Calculated properties

Crystal & Case & Method & Remark & Result \\
\hline
AlN:Er (4.17 cat%), layered hexagonal structure with the layers fixed flat & unstressed, disorder represented by a single Al$_{46}$Er$_{2}$N$_{48}$ quasirandom cell & DFT (r2SCAN) & not checked against measurements & ΔE relative to wurtzite 229.9 meV per formula unit \\
non-crystalline In-Zn oxide of metal composition In:Zn = 2:1 & Zn atom (bonded to 4 O at 1.88 to 2.02 Å), pristine, quenched model 2 & LAK on r²SCAN geometries & such values missed their lab check; a learned potential made the glass & QCC C_Q for Zn-67 18.7 MHz \\
*MoBr$_{4}$ → *MoBr$_{3}$ + *Br on Mo(110) predosed with bromine to 5.3 atoms nm⁻² & in-plane cell area 1.12 nm² & r²SCAN+rVV10//rev-vdW-DF2 & the same calculation in rev-vdW-DF2 missed its lab check on clean surfaces' barriers; the layer rearranges into a higher form than its reference, and a lower one may exist; the barrier may be too high, as the path starts above the reactants' lowest state; no saddle, and the path may rise further & highest energy on the proposed pathway, referenced to products adsorbed on separate slabs 1.18 eV \\
an isolated pair of neutral He and I atoms & lowest electronic state found, relative to the separate atoms & scalar-relativistic MP2 & not checked against measurements & E$_{int}$ at R = 2.4 Å 0.238 eV; E$_{int}$ at R = 2.6 Å 0.110 eV; E$_{int}$ at R = 2.8 Å 0.045 eV; E$_{int}$ at R = 3 Å 0.015 eV \\